KMgFe2Cl8 (C2/m), 57Fe Mössbauer spectrum by r²SCAN+rVV10 -> Fe isomer shift relative to α-Fe 0.56 mm/s, iron quadrupole splitting Δ -1.12 mm/s, V$_{zz}$ at the Fe nucleus -6.71 ×10²¹ V/m², EFG asymmetry (Fe) 0.10, sphere-integrated spin moment of Fe 3.63 μ_B
marcasite FeTe$_{2}$ (Pnnm, no. 58), 57Fe Mössbauer spectrum by r²SCAN -> Fe isomer shift relative to α-Fe 0.44 mm/s, iron quadrupole splitting Δ -0.42 mm/s, V$_{zz}$ at the Fe nucleus -2.43 ×10²¹ V/m², EFG asymmetry (Fe) 0.53
Tl2FeF6 (P-1), 57Fe Mössbauer spectrum by r²SCAN -> Fe isomer shift relative to α-Fe 0.55 mm/s, iron quadrupole splitting Δ 0.34 mm/s, V$_{zz}$ at the Fe nucleus 1.82 ×10²¹ V/m², EFG asymmetry (Fe) 0.82, sphere-integrated spin moment of Fe 3.94 μ_B